{"formula": "In2AlPAs2", "sg": "P3m1, trigonal", "case": "neutral In-on-As antisite (site 2 of 4), 48-atom supercell", "xc": "AM05", "max. atomic spin moment m_s [μB]": 0.012}